First-principles data

According to r2SCAN+rVV10, a slab model of the antipolar orthorhombic Pbca HfO2 (210) surface (free-standing, 3 cation layers) (indices based on a 10.0 × 5.2 × 5.0 Å unit cell, bare surfaces) (remark: not checked against measurements; it may have no barrier to the lower form; only metastable; the k-mesh can miss a band edge) has an electron affinity (E_vac − bulk E_C), higher-E_vac face of 1.24 eV and an electron affinity χ of the lower-E_vac face, referenced to the bulk conduction band minimum of 1.20 eV.
According to HSE06 on r2SCAN+rVV10 geometries, a free-standing (101) slab of polar orthorhombic (Pca21) ZrO2 with 8 cation layers (biaxially strained by +3%, positive and negative faces capped with OH⁻ and H⁺ respectively, 1 of each per 39 Å² cell, polar axis [001]) (remark: not checked against measurements; sensitive to the arrangement of H; the k-mesh can miss a band edge) has an EA (bulk band edge, positive polar face) of 2.86 eV and an electron affinity (EA) based on the bulk conduction band edge, on the face with negative polarisation charge of 1.08 eV.
At the HSE06 on r2SCAN+rVV10 geometries level, a free-standing (001) slab of polar orthorhombic (Pca21) Hf0.5Zr0.5O2 with 6 cation layers (polar axis c, Hf and Zr in alternate planes, with 1 × (O replaced by N on the positive face and H⁺ added on the negative face) per 26 Å² cell) (remark: not checked against measurements; sensitive to the arrangement of H; the k-mesh can miss a band edge) shows an EA (bulk band edge, positive polar face) of 3.23 eV and an electron affinity (EA) based on the bulk conduction band edge, on the face with negative polarisation charge of 1.58 eV.